{"formula": "Ti(CH3CH(CH3)O)3(CH3C(CH3)O) adsorbed on Al-terminated Al3Ti(110)", "xc": "rev-vdW-DF2", "shortest adsorbate-surface Ti-Ti bond length [Å]": 2.77, "nearest-neighbour Ti_ads–Al_surf distance [Å]": 2.81, "nearest-neighbour O_ads–Al_surf distance [Å]": 1.88, "nearest-neighbour C_ads–Al_surf distance [Å]": 2.12, "longest C–C bond in the adsorbed species [Å]": 1.52, "longest titanium-oxygen bond length in the adsorbate [Å]": 2.07}
{"formula": "Ti(CH2)(ads) on Si-terminated TiSi2(111), C54 phase", "xc": "rev-vdW-DF2", "shortest adsorbate-surface Ti-Ti bond length [Å]": 2.52, "nearest-neighbour Ti_ads–Si_surf distance [Å]": 2.54, "nearest-neighbour C_ads–Si_surf distance [Å]": 1.84, "nearest-neighbour C_ads–Ti_surf distance [Å]": 2.41, "internal Ti-C bond length of the adsorbate [Å]": 2.21, "longest carbon-hydrogen bond length in the adsorbate [Å]": 1.12}
{"formula": "TiI3/γ-TiAl(110) (Al-terminated)", "xc": "rev-vdW-DF2", "shortest adsorbate-surface Ti-Ti bond length [Å]": 2.68, "nearest-neighbour Ti_ads–Al_surf distance [Å]": 2.87, "nearest-neighbour I_ads–Al_surf distance [Å]": 2.81, "longest titanium-iodine bond length in the adsorbate [Å]": 2.78}